DFT results

When Pd2CoNi intermetallic [P3m1] is calculated with AM05, the theoretical energy band gap is 0.0 eV.

We ran PW91 on O6Si2Zr [C222] (remark: doubtful: it includes the strain energy of another functional's geometry) and found that its formation energy is -2.9 eV atom⁻¹.

When fcc La [Fm-3m] is calculated with RPBE, the density of electronic states g(E) within roughly 0.2 eV on either side of the Fermi level is 1.622 states/eV per atom and the avg. Fermi velocity v_F is 4.925 10⁵ m/s.

When RbCr3NbO9 [Pmn21] is calculated with PBE+U, the net magnetization is 0.4 Bohr magnetons per atom.

When ZrMoN2 (zirconium molybdenum nitride) [P-3m1] is calculated with GGA-PBE, the average volume per atom is 11 Å3/atom.

We ran SCAN on CoFe intermetallic [Cmmm] (+0.5% [001] uniaxial strain) and found that its net magnetization is 2.3 Bohr magnetons per atom. When unstrained CoFe (CsCl type (B2), Pm-3m) is measured, the saturation moment per atom is 2.35 μB (atomically ordered).

When zirconium ditelluride (ZrTe2) [P-3m1] (-0.75% biaxial strain parallel to (0001)) is calculated with PBE+D3(BJ) (remark: without LO-TO splitting), the highest phonon wavenumber at q = 0 (without LO–TO splitting) is 227 cm⁻¹.

When β-lead fluoride (external pressure of 2.5 GPa) is calculated with GW (G0W0 from PBE), the theoretical min. direct gap is 6.606 eV. Experiment gives PbF2 (CaF2 type, Fm-3m) at ambient pressure a band gap of 5.0 eV (approximate).